Computed values

Within r²SCAN-D4//ωB97X-D3(BJ), the oxidative addition Cu(acac)(g) + SiH₄(g) → CuH(SiH₃)(acac)(g) (acac: acetylacetonate) (remark: the same calculation in ωB97M-V missed its lab check on transition metals' reaction enthalpies; a species has a lower, rearranged form; a species is a high-lying triplet, not what would really form) is found to have a Δ_rH(298 K) of 130.5 kJ/mol.
H₃PO₄-induced splitting of AlF₂(H₂O)-OAl(OH)₂(H₂O) (Al₂O₃ model cluster) at its Al–O bond under aqueous conditions (3 further explicit waters, etchant at 1 mol/L, a path on which the metal first binds the new group) was studied in ωB97M-V/C-PCM//B3LYP-D4 (remark: this method missed its lab check; the change with temperature is unreliable; the metal has fewer neighbors than in many solids, so may react far more easily than its film; the metal may hold too few waters; ωB97M-V's barriers on metals are below measured ones; forms with a further bridge, which can be much lower, were left out), where its log10 k (Eyring, per bond, k in s⁻¹, 80 °C, 1 M etchant) equals 7.2 and its log10 k (Eyring, per bond, k in s⁻¹, 160 °C, 1 M etchant) equals 8.3.
An O atom (bonded to 1 In and 3 Zn; 3.75 Å from the defect) at interstitial H (charge -1; as a hydroxyl; nearest metals Zn at 2.3 Å, Zn at 2.3 Å, Zn at 2.6 Å, In at 2.6 Å and In at 2.6 Å) in amorphous In-Zn-O with In:Zn = 1:5 was studied in r2SCAN meta-GGA (remark: not checked against measurements; a learned potential made the glass; metals trap two of the electrons, and in HSE06 such forms are almost never as stable as charge +1; without the cell's charged background, about 0.2 eV higher per unit of positive charge; with the core hole its sign may differ), where its initial-state O 1s binding energy relative to the average for oxygen in the defect-free film equals -0.20 eV and its O 1s BE shift (initial state only, same atom, defective minus pristine) equals 0.01 eV.
the gas-phase ion-pair formation e⁻ + GaCl2(SMe) → GaCl2⁻ + SMe⁺ (rearranged) + e⁻ was studied in ωB97M-V//ωB97X-D3(BJ) (remark: not checked against measurements), where its thermochemical threshold at 0 K equals 7.99 eV.
Within DFT (PBEsol), Ti-segregated Ir(111)/wz-AlN(0001̄) coincidence interface, N-terminated (one solute atom per 0.77 nm², matched at 4:3 surface cells, rotated by 30°, AlN strained by 1% and 1%) (remark: the same calculation in r2SCAN missed its lab check; an idealized interface, with no sites tried inside the AlN; the fracture surfaces are metastable; includes a transfer of charge that parted faces wouldn't have) is found to have a Δ(2γ_int) per solute atom in the Rice-Wang model, solute on the AlN fracture surface (negative = embrittling) of -2.71 eV.
an antiparallel bilayer of PtS2 sliding from AbC AcB to AbC BaC stacking (at +2% biaxial strain, sites lettered from the bottom, anions in capitals) was studied in rev-vdW-DF2 (remark: not checked against measurements), where its peak interlayer shear stress τ_max equals 590 MPa.
tetragonal (P42/nmc) ZrO2 with S on 6.25% of the anion sites (stress-free, Zr32O60S4 cell) was studied in DFT (PBEsol) (remark: the same calculation in r2SCAN+rVV10 missed its lab check; the tetragonal cell is distorted, and is tetragonal only on average), where its total energy relative to the ferroelectric orthorhombic phase (Pca21) equals 36.6 meV per formula unit.
Within TASK, C_O + H near the a-Al₂O₃/bixbyite-In₂O₃(001) interface (2.5 Å into the bixbyite In2O3 from interface 1) (remark: one site in one model; a metastable level in HSE06; the passivant doesn't stay bonded at the defect; includes a wider rearrangement of the stack; an unsure charge correction; its depth differs with its charge; the same calculation in HSE06 missed its lab check) is found to have a thermodynamic charge transition level ε(+7/+5) above the valence-band maximum of bixbyite In₂O₃ of 2.10 eV.
the aqueous cleavage of the Si-O bond of SiF2-O in the ring SiF2O(SiH2O) (a cluster model of strained SiO2) by water (helped by H3PO4) (3 further explicit waters, etchant at 1 mol/L, associative path) was studied in r²SCAN-D4/SMD//B3LYP-D4 (remark: this method missed its lab check), where its relative Gibbs energy of the pre-reactive complex (25 °C, separated reactants as zero) equals 25.0 kJ/mol, its Gibbs free energy of the intermediate (adduct) relative to the separated reactants at 25 °C equals -40.5 kJ/mol and its ΔG(separated reactants → product complex) at 25 °C equals -115.7 kJ/mol.
the V_Si(H)_4 defect near the interface of a SiO₂ overlayer on Si(001), model 2 (2.7 Å into the Si from interface 1) was studied in r2SCAN meta-GGA (remark: one site in one model; shallow levels aren't counted), where its charge state of lowest formation energy over the whole Si band gap equals 0.00 e.
Within HISS, a Ga-site vacancy close to the Al₂O₃/In₀.₅Ga₀.₅As(001) interface (As-terminated substrate) (8.3 Å into the In0.5Ga0.5As from interface 1, the upper As-terminated (001) face of In0.5Ga0.5As against Al2O3, at a site bonded to 4 As) (remark: one site in one model; one charge is only metastable; the defect moves or rebonds away from this site; not converged with the cell's size; the same calculation in HSE06 missed its lab check) is found to have a (+1/0) charge transition level above the VBM of In₀.₅Ga₀.₅As of 1.11 eV.
defect complex of N_O and H near the interface of amorphous SiO₂ on amorphous InGaZnO₄ (6.3 Å into the amorphous InGaZnO4 from interface 2) was studied in r2SCAN meta-GGA (remark: one site in one model; shallow levels aren't counted; the passivant doesn't stay bonded at the defect; includes a wider rearrangement of the stack; a more oxidized form may be more stable), where its stable charge state at the a-InGaZnO₄ VBM equals 6 e and its stable charge q with the Fermi energy at the amorphous InGaZnO₄ conduction-band edge equals 0.00 e.